Simulation summary

Sn_i in amorphous HfO$_{2}$, Fermi level at mid-gap; r2SCAN (remark: not checked against measurements; a learned potential made the glass); energetically favoured charge state: 2 e
normal-density amorphous SiO$_{2}$ prepared by bond switching with a single Ir interstitial, Fermi level at mid-gap; r2SCAN (remark: not checked against measurements; the glass is a bond-switching model); energetically favoured charge state: 0.00 e
Si (space group Fd-3m), V on Si's site at the perfect screw dislocation, Burgers vector 1/2⟨110⟩, line along ⟨110⟩, core structure: glide set, reconstructed with a double period, one defect per 15.4 Å of line; HSE06 on r2SCAN geometries (remark: not checked against measurements); equilibrium charge state q at the dislocation core for E$_{F}$ = E$_{VBM}$ + E$_{g}$/2: -1 e; ground-state charge of the defect in bulk material away from the dislocation, E$_{F}$ at the middle of the band gap: -1 e; Fermi level above the bulk VBM at which the defect at the core changes between charge states 0 and -1: 0.37 eV; charge transition level ε(0/-1) in the bulk, relative to the VBM: 0.23 eV
an extra Ag atom in borosilicate glass with four B to 15 Si, Fermi level at mid-gap; PBEsol on r2SCAN geometries (remark: not checked against measurements; the glass is a bond-switching model); energetically favoured charge state: 1 e